Computed values

Mg2CdHg4Te7 in R3m / HSE / formation enthalpy: -0.53 eV/atom
trigonal Be4Mg2Se3Te3 in P3m1, trigonal / GGA-PBEsol / formation enthalpy: -0.61 eV/atom
tetragonal InCd2AuS4 in I-42m, tetragonal / HSE / formation enthalpy: -0.55 eV/atom
monoclinic Y3ScGeBiS2 in Pm, monoclinic / MS-PBEl (remark: doubtful: it includes the strain energy of another functional's geometry) / formation enthalpy: -1.41 eV/atom
monoclinic Sr6SSe3Te2 in C2/m, monoclinic / r²SCAN / formation enthalpy: -2.25 eV/atom
monoclinic Pt2SnO6 in C2/m, monoclinic / r2SCAN+D3(BJ) / formation enthalpy: -0.97 eV/atom
trigonal RhSrO6Br in P312, trigonal / SevenNet-0+D3(BJ) (machine-learned potential) / formation enthalpy: -0.90 eV/atom
LaAuO3 in Ama2 / WC (remark: doubtful: it includes the strain energy of another functional's geometry) / formation enthalpy: -1.94 eV/atom
Hf5Al3 in I4/mcm / DFT-LDA (remark: doubtful: it includes the strain energy of another functional's geometry) / formation enthalpy: -0.28 eV/atom
tetragonal CaSr4O5 in I4/m, tetragonal / PBEsol+D3 / formation enthalpy: -3.17 eV/atom
tetragonal Al4Ni3Ru2Nb in P4mm, tetragonal / r2SCAN+rVV10 (remark: doubtful: it includes the strain energy of another functional's geometry) / formation enthalpy: -0.61 eV/atom
orthorhombic Cu5RuWNb in Pmm2, orthorhombic / GGA-PBEsol / formation enthalpy: 0.29 eV/atom
wurtzite InSb in P63mc, hexagonal / PET-MAD-S 1.6 (machine-learned potential) / formation enthalpy: -0.23 eV/atom; vs expt.: InSb (zincblende, F-43m): formation enthalpy = -0.158 eV/atom (300 K)
trigonal Co2BiF9 in P321, trigonal / GGA-PBEsol / formation enthalpy: -1.91 eV/atom
PbMg5Se4Te2 in P3m1 / HSE / formation enthalpy: -1.10 eV/atom
KAg2PS4 in I-42m / r2SCAN+D3(BJ) / formation enthalpy: -0.65 eV/atom
cubic ZnAgCr4O8 in F-43m, cubic / GGA-PBEsol / formation enthalpy: -1.68 eV/atom
tetragonal In3Y6O2 in I4/mmm, tetragonal / HSE / formation enthalpy: -1.43 eV/atom
monoclinic AlAg2Ni3 in C2/m, monoclinic / HSE (remark: doubtful: it includes the strain energy of another functional's geometry) / formation enthalpy: 0.01 eV/atom
Ti6In2O in P-3m1, started as P-3m1 / SCAN (remark: doubtful: it includes the strain energy of another functional's geometry) / formation enthalpy: -0.89 eV/atom
rhombohedral ScLaP2 in R-3m, rhombohedral / MACE-MPA-0 (machine-learned potential) / formation enthalpy: -1.49 eV/atom
orthorhombic GaMn5 in Cmmm, orthorhombic / MACE-MPA-0 (machine-learned potential) (remark: doubtful: it relaxed to a cell whose proportions differ from the given one's by over 8%) / formation enthalpy: -0.07 eV/atom
monoclinic Be2Ge2P3As in C2, monoclinic / r²SCAN / formation enthalpy: -0.31 eV/atom
Y3Cr5O12 in Ia-3d / GGA-PBEsol / formation enthalpy: -2.47 eV/atom
Mg2Cd2ZnS5 in Imm2 / WC (remark: doubtful: it includes the strain energy of another functional's geometry) / formation enthalpy: -1.06 eV/atom
tetragonal Y2ZnSiN4 in I-42m, tetragonal / GGA-PBEsol / formation enthalpy: -1.05 eV/atom
tetragonal Ru6TiScB in P4/nmm, tetragonal / TM (remark: doubtful: it includes the strain energy of another functional's geometry) / formation enthalpy: -0.26 eV/atom
tetragonal VPbO3 in P4/mmm, tetragonal / r2SCAN+rVV10 / formation enthalpy: -2.14 eV/atom
Mo5Al2C2N in R-3m / PET-OMat-S (machine-learned potential) / formation enthalpy: -0.16 eV/atom
K2PdNiH6 in P-3m1 / OFR2 / formation enthalpy: -0.24 eV/atom
trigonal Ga2Co4Fe3 in P-3m1, trigonal / SevenNet-l3i5 (machine-learned potential) / formation enthalpy: -0.21 eV/atom
monoclinic MoPb3O6 in C2/m, monoclinic / GGA-PBEsol / formation enthalpy: -1.52 eV/atom